Calculated properties

scalar-relativistic r²SCAN gives a single gas-phase pair of neutral S and Fe atoms (pair energy minus the sum of the isolated-atom energies, lowest state found) (remark: not checked against measurements) an interaction energy (0.5 Å apart) of 821.6 eV, an interaction energy (0.6 Å apart) of 476.3 eV, an interaction energy (0.7 Å apart) of 278.1 eV, an interaction energy (0.8 Å apart) of 157.5 eV, an interaction energy (0.9 Å apart) of 91.52 eV and an interaction energy (1 Å apart) of 55.75 eV. HSE06 hybrid DFT predicts that Si on Y's site next to a vacancy of O in cubic Y2O3 [Ia-3] (in its lowest form at each charge) (remark: not checked against measurements) has a lowest principal value of the elastic dipole (positive if it expands the crystal) (charge +3, Fermi level at the valence band top) of -14.8 eV, a middle principal value of the elastic dipole (positive if it expands the crystal) (charge +3, Fermi level at the valence band top) of -6.6 eV and a highest principal value of the elastic dipole (positive if it expands the crystal) (charge +3, Fermi level at the valence band top) of -2.6 eV. harmonic transition-state theory on rev-vdW-DF2 predicts that the surface reaction CH3C(CH)N(ads) + O(ads) → CH3C(C)N(ads) + OH(ads) on Co(0001) (remark: this method missed its lab check on barriers) has a log10 of the forward rate constant in s⁻¹ (200 °C, per site at unit coverages) of 1.5, a log10 of the forward rate constant in s⁻¹ (300 °C, per site at unit coverages) of 3.5, a log10 of the forward rate constant in s⁻¹ (400 °C, per site at unit coverages) of 5.0 and a log10 of the backward rate constant in s⁻¹ (300 °C, per site at unit coverages) of 6.5. transition-state theory on optB88-vdW//r²SCAN+rVV10 (no better than guessing on published processes) gives the initial uptake of HfCl4 after the inhibitor benzotriazole (100 Pa; a full layer wherever it stays) on bare W(110) versus amorphous Si3N4 with 4.3 NH2 and 4.3 NH per nm² (precursor at 10 Pa) (remark: r2SCAN+rVV10 missed its lab check on sticking probabilities; first steps on ideal surfaces, not a film's selectivity; one patch of a glass that a learned potential made; the slab has a lower form; this approach missed its lab check on selectivity; uptake on Si3N4 is rough; uptake on W(110) may be too high) a log10 of the uptake rate on W(110) over that on Si3N4 (150 °C) of 20.2. r2SCAN meta-GGA gives an O atom (bonded to 2 In and 2 Zn; 3.03 Å from the defect) at an O vacancy (charge +2; the missing O was bonded to 4 In; nearest metals In at 2.3 Å, In at 2.5 Å, In at 2.6 Å, In at 2.7 Å and Zn at 3.2 Å) in a-In-Zn-O (cation ratio In:Zn = 5:1) (remark: such values missed their lab check; a learned potential made the glass; the sign means little, as η is near 1) a quadrupole coupling C_Q of ¹⁷O of 2.13 MHz and a field-gradient asymmetry η of 0.97. r²SCAN+rVV10 predicts that SiMe3Cl adsorbed on TiN(111), with a full layer of O in the places of the next N (molecular adsorbate, areal density 1.08 nm⁻²) (remark: an idealized termination) has a shortest nonbonded distance from adsorbate Cl to surface Ti of 4.13 Å. r²SCAN+rVV10//rev-vdW-DF2 predicts that CH2CHCH2 adsorbed on the Ir (211) facet (remark: the same calculation in rev-vdW-DF2 missed its lab check) has a formation energy (against CH4(g) and H2(g)) of 0.83 eV. DD-RSH-CAM gives a hydrogen atom occupying an oxygen lattice site in rutile (TiO2) (remark: this method missed its lab check on levels) a zero phonon line (hole capture at charge 0) of 3.32 eV, a relaxation energy (hole capture at charge 0) of 1.13 eV, a mean phonon energy (hole capture at charge 0) of 89 meV, a lower bound on the Huang Rhys factor (hole capture at charge 0) of 12.7, a classical barrier to nonradiative capture (hole capture at charge 0) of 1.06 eV and an emission peak if radiative (hole capture at charge 0) of 2.19 eV. DLPNO-CCSD(T)/CBS//B3LYP-D4 plus ωB97M-V/SMD solvation gives the HF-promoted aqueous hydrolysis of Si(OH)3-Cl at the Si-Cl bond (3 additional explicit waters, etchant concentration 1 mol/L, associative mechanism, alternative to the lowest-energy path located) (remark: this method missed its lab check) a Gibbs energy barrier at 25 °C (largest rise from the reactants or any minimum reached first) of 60.8 kJ/mol. r2SCAN meta-GGA gives a Zn atom (neighbours O at 1.87, 1.91, 2.08 and 2.10 Å; nearest metal Ga at 2.68 Å; 2.24 Å from the defect) at interstitial H (charge +1; as a hydroxyl; nearest metals Zn at 2.2 Å, Zn at 2.4 Å, Zn at 2.5 Å, Ga at 2.7 Å and Zn at 2.9 Å) in a-Ga-Zn-O (cation ratio Ga:Zn = 2:1) (remark: such values missed their lab check; a learned potential made the glass) a quadrupole coupling C_Q of ⁶⁷Zn of -35.2 MHz and a field-gradient asymmetry η of 0.59. HSE06 hybrid DFT predicts that a vacancy on an outer site of N in free-standing monolayer WSi2N4 has a highest stable charge of 1 e and a lowest stable charge of -1 e. r²SCAN+rVV10 predicts that NH3 adsorbate on a clean GaAs(110) substrate (molecular adsorbate, areal density 0.74 nm⁻²) (remark: this method missed its lab check) has an adsorption energy (negative if bound) of -1.35 eV. GGA-PBEsol gives wurtzite AlN with Zr on 6.25% of the cation sites and compensating vacancies on 2.08% of the cation sites ((0001) film at +2% biaxial strain, one quasi-random Al44Zr3N48 cell) (remark: not checked against measurements) a static permittivity perpendicular to c (at fixed strain) of 9.22 and a static permittivity along c (at fixed strain) of 13.15. RPBE//rev-vdW-DF2 gives the (210) surface of RuAl [Pm-3m] (outer planes as cut: Al/Ru/Al/Ru at depths of 0.0/0.7/1.3/2.0 Å) (remark: not checked against measurements) a work function of 4.2 eV. ωB97M-V/SMD//B3LYP-D4 gives the third transition state in the aqueous cleavage of the Si-O bond of Si(OH)F2-OH by HF (3 further explicit waters, etchant at 1 mol/L, associative path; at this point: Si-O breaks) (remark: the vibrations don't confirm a saddle) a Si-O Wiberg bond order (bond to the leaving group) of 0.11, an intrinsic atomic orbital charge on the central Si of 2.09 e and an intrinsic atomic orbital charge on the leaving O of -0.74 e. ωB97M-V//ωB97X-D3(BJ) gives ScI2(OH)⁻(g) → ScI2(g) + OH⁻(g) (remark: not checked against measurements; unsure, as CCSD(T) disagrees) a dissociation energy at 0 K of 5.25 eV. scalar-relativistic r²SCAN gives a single gas-phase pair of neutral Ru and Pt atoms (lowest state found, impact parameter b = 0, vs. Ecm) (remark: not checked against measurements; lacks spin-orbit coupling, which matters here) a distance of closest approach (at 1 eV) of 1.796 Å, a distance of closest approach (at 3 eV) of 1.736 Å, a distance of closest approach (at 10 eV) of 1.606 Å, a distance of closest approach (at 30 eV) of 1.420 Å and a distance of closest approach (at 100 eV) of 1.183 Å. r²SCAN+rVV10 predicts that tetrakis(dimethylamido)hafnium adsorbed on a full inhibitor layer of diethyl sulfide (bound by Et2S → C2H5S* + C2H5*; 2.7 per nm²) on clean (110) facet of W (1.48 nm² periodic slab model) has a shortest distance from the molecule's N to an inhibitor's H of 2.45 Å, a height of the precursor's Hf above the undisturbed layer's top heavy atom of 2.9 Å and a net Bader charge of the adsorbed molecule of 0.01 e. a mean-field microkinetic model on RPBE//rev-vdW-DF2 (worse than guessing on published processes) predicts that thermal ALD of ruthenium on the (10-15) surface of ruthenium by sequential exposure to (η4-buta-1,3-diene)(η6-ethylbenzene)ruthenium(0) and O3 (doses: 10 Pa for 2 s then 100 Pa for 10 s, with 5 s purges, PhEt: ethylbenzene) (remark: this model missed its lab check; every site acts as a step edge in the model; the precursor already loosens a ligand as it lands; the model has no sink for the precursor's carbon, so any that stays limits growth; saturation is unsure, as dense layers rebuild the surface; unlimited, CVD-like growth from an endless supply of gas) has a net Ru growth per cycle (300 °C) of 22000 atoms/nm². GGA-PBEsol gives wurtzite AlN doped with 33.3% Y on the cation sites ((0001) layer biaxially strained by +3%, one quasi-random Al32Y16N48 structure, one polar domain) (remark: not checked against measurements) a piezoelectric constant e33 of 2.73 C/m², a piezoelectric constant e31 of -0.64 C/m², a piezoelectric constant e15 of -0.21 C/m² and a piezoelectric constant e31,f of a clamped film of -2.34 C/m². transition-state theory on optB88-vdW//r²SCAN+rVV10 predicts that bis(ethylcyclopentadienyl)ruthenium adsorbed on a full inhibitor layer of 1,2,4-triazole (bound by triazole + NH2* → C2H2N3* + NH3; 3.4 per nm²), less one molecule per cell, on amorphous Si3N4 film surface with NH2 and NH site densities of 4.3 and 4.3 nm⁻², respectively (1.16 nm² periodic slab model) (remark: not checked against measurements; one patch of a glass that a learned potential made; the slab has a lower form; with estimated vibrations) has a Arrhenius activation energy of molecular desorption (250 °C) of 1.25 eV, a log10 of the rate constant of molecular desorption in s⁻¹ (150 °C) of 3.4, a log10 of the rate constant of molecular desorption in s⁻¹ (250 °C) of 6.2 and a log10 of the rate constant of molecular desorption in s⁻¹ (350 °C) of 8.1. HSE06 hybrid DFT predicts that Al0.75Sc0.25N:As (wurtzite, 4.17% of anion sites substituted) (zero external stress, random alloy modelled by one Al36Sc12N46As2 SQS, no domain walls) (remark: not checked against measurements) has an elastic constant C11 of 317 GPa, an elastic constant C12 of 143 GPa, an elastic constant C13 of 117 GPa, an elastic constant C33 of 264 GPa and an elastic constant C44 of 99 GPa. transition-state theory on r²SCAN+rVV10 (no better than guessing on published processes) gives the initial uptake of dichlorobis(cyclopentadienyl)hafnium with no inhibitor on clean tungsten (110) versus OH-terminated amorphous SiO2 (4.1 OH/nm²) (precursor partial pressure 10 Pa) (remark: this method missed its lab check on sticking probabilities; first steps on ideal surfaces, not a film's selectivity; one patch of a glass that a learned potential made; the reference surface relaxed to a lower form; the slab has a lower form; this approach missed its lab check on selectivity; uptake on SiO2 may be too low; uptake on W(110) may be too high) a log10 of the uptake rate on W(110) over that on SiO2 (250 °C) of 3.0 and a log10 of the uptake rate on W(110) over that on SiO2 (350 °C) of 3.6. HSE06 hybrid DFT predicts that a C dangling bond (three Si back bonds) near the interface of SiO2 with the polar faces of 4H-SiC (interface 2 (SiO2 on the carbon face, (000-1), of 4H-SiC), 1.0 Å into the 4H-SiC) (remark: one site in one model) has a net spin moment (charge state 0) of 1 μB, a length of the C atom's shortest bond, to Si (charge state 0) of 1.839 Å, an intrinsic atomic orbital (IAO) charge of the C atom (charge state 0) of -0.83 e and a largest Hirshfeld spin of one atom, on C (charge state 0) of 0.60 μB. optB88-vdW//rev-vdW-DF2 predicts that an adlayer of atomic Nb on Si-terminated NbSi2(10-12) (1.53 nm² cell) (remark: not checked against measurements; the surface itself rearranges; at best metastable in rev-vdW-DF2; lies above a mixture of thinner and denser layers in rev-vdW-DF2; may be far too high, as forms that rebuild the surface were set aside) has a mean formation energy per adsorbate (11.7 per nm², against Nb(s)) of 0.33 eV. PBE0-D3(BJ)/SMD//B3LYP-D4 with 12 explicit outer waters gives the aqueous ligand exchange [Bi(H2O)8]³⁺ + C2H6O7P2²⁻ → [Bi(C2H6O7P2)(H2O)6]⁺ + 2 H2O (ligand, in any protonation state: 1-hydroxyethane-1,1-diphosphonate) (remark: the same calculation in ωB97M-V/SMD missed its lab check; the method's mean absolute error on like measurements is 2.2 log units) a log10 of the binding constant at 25 °C of 10.4. r²SCAN with HSE06 band edges predicts that a rhodium atom occupying a carbon lattice site in zinc-blende SiC (chemical potentials referenced to the elemental phases) (remark: not converged with the cell's size; not checked against measurements) has a formation energy with Fermi level in mid gap of 3.02 eV and a most stable charge with Fermi level in mid gap of 1 e. HSE06+rVV10 on r²SCAN+rVV10 geometries gives Sn adatom on a free-standing 1T-ZrS2 monolayer containing a single top-layer S vacancy (remark: not checked against measurements; assumes that the spin changes freely) a barrier to pass through the sheet from where it lands (from above) of 3.28 eV and a barrier to pass through the sheet from where it lands (from below) of 2.28 eV. r2SCAN meta-GGA predicts that chlorine interstitial migration in α-Al2O3 (path: the lowest for long-range travel, charge +1) (remark: a rival form or path lies close; it may have changed its form; not checked against measurements) has a migration barrier at +2% biaxial strain in the (001) plane of 1.870 eV. scalar-relativistic MP2 predicts that a single gas-phase pair of neutral He and I atoms (pair energy minus the sum of the isolated-atom energies, lowest state found) (remark: not checked against measurements) has an interaction energy (0.35 Å apart) of 641.9 eV, an interaction energy (0.4 Å apart) of 461.6 eV, an interaction energy (0.45 Å apart) of 343.2 eV, an interaction energy (0.5 Å apart) of 262.2 eV, an interaction energy (0.6 Å apart) of 159.8 eV and an interaction energy (0.7 Å apart) of 99.39 eV. r²SCAN+rVV10 gives the reaction Si-N + NH3 → Si-NH2 + H-N of one molecule with one Si-N bond in amorphous hydrogenated silicon carbonitride (a-SiCN:H) containing 39 at.% hydrogen (Si36N22C28H54 model) (one representative bond, length 1.72 Å, reacting Si center with 2 N and 2 C neighbors, departing N with 3 Si at 113° and 121° relative to the bond) (remark: barely checked against measurements; the glass is a bond-switching model; probably about 0.2 eV too low, to judge by coupled cluster on molecules; the attacked bond doesn't fully break; a higher saddle may lie on the way) a transition-state energy (relative to the free gas and the empty glass) of 2.15 eV and an activation barrier (from the molecule's lowest state beside the bond) of 2.57 eV. CCSD(T)//ωB97X-D3(BJ) gives the gas-phase ion-pair formation e⁻ + MgMe2 → MgMe⁺ + CH3⁻ + e⁻ (remark: not checked against measurements) a thermochemical threshold energy at 0 K of 9.28 eV.